Simulation summary

| Compound | System | Theory | Remark | Result |
|---|---|---|---|---|
| the fcc Ir(001) / 6.8 O atoms per nm² / fcc Ir(001) junction | listed from the bottom up, close-packed rows parallel | PBEsol + spin-orbit coupling + Landauer transport | the same calculation in r2SCAN missed its lab check on sharp joins of pure metals; an idealized interface | RA product 0.425 fΩ m²; mean reflection coefficient for electrons 45.2 %; areal Landauer conductance 1.062 ×10¹⁵ S/m² |
| the CsCl-type RuAl(110) / 4 atomic planes of bcc Mo(110) / CsCl-type RuAl(110) junction | listed from the bottom up, matched at 2:4:2 surface cells, strained by up to 3.5%, close-packed rows parallel | PBEsol + Landauer transport | the same calculation in r2SCAN missed its lab check on sharp joins of pure metals; an idealized interface | RA product 4.84 fΩ m²; mean reflection coefficient for electrons 86.6 %; areal Landauer conductance 0.1789 ×10¹⁵ S/m² |
| asymmetric 48.6° grain boundary (2 -5 0)/(-14 -1 8) (Σ87) in bcc Mo | - | LAK + Landauer transport | the same calculation in r2SCAN missed its lab check | RA product 0.942 fΩ m²; mean reflection coefficient for electrons arriving from the (2 5̄ 0) grain 52.9 %; mean reflection coefficient for electrons arriving from the (1̄4 1̄ 8) grain 51.9 %; areal Landauer conductance 0.5568 ×10¹⁵ S/m² |
| bcc Mo(110) / about 7 Å of melt-quenched MoO2 / fcc Rh(111) junction | the lowest in energy of 3 small samples, listed from the bottom up, matched at 14:15 surface cells, strained by up to 1.7%, each crystal's close-packed rows turned from the last one's by 11° | r2SCAN + Landauer transport | this method missed its lab check on sharp joins of pure metals; a learned potential made the glass | RA product 15.5 fΩ m²; mean electron reflectivity seen from the lower Mo 94.8 %; mean reflection coefficient for electrons arriving from the top Rh layer 97.1 %; areal Landauer conductance 0.06196 ×10¹⁵ S/m² |